ZrHfSe4 [I-4m2], (100) surface, 5.3 Å film | DFT-HSE06 | valence band maximum below the vacuum level 6.36 eV
WS2, neutral W vacancy (V_W) in a sheet, 36-site supercell | DFT-PBE | valence band maximum below the vacuum level 5.58 eV
3C-SiC [F-43m], (110) surface, 13.9 Å film, hydrogen-capped | DFT (LDA) | valence band maximum below the vacuum level 5.21 eV
orthorhombic tridymite (SiO2) [C222_1], (110) surface plane, 13.1 Å thin film | DFT-PBEsol | valence band maximum below the vacuum level 6.46 eV [measured: SiO2 (amorphous): ionisation energy = 9.4 eV]